DFT results

## Nb2ZrN3 (P-3m1, trigonal)
MACE-MPA-0 (machine-learned potential) results
atomic volume: 11.2 A^3/atom

## ScFeGe (P-62m, hexagonal), (10-10) biaxial strain, ε = +1%
PET-OMat-S (machine-learned potential) results
atomic volume: 16.2 A^3/atom

## ZnCdAl4Se8 (C2, monoclinic)
GGA-PBEsol results
atomic volume: 24.4 A^3/atom

## HfSn2SiO8 (Cmm2, orthorhombic), [010] axis strained uniaxially by -0.75%
SevenNet-l3i5+D3(BJ) (machine-learned potential) results
atomic volume: 11.2 A^3/atom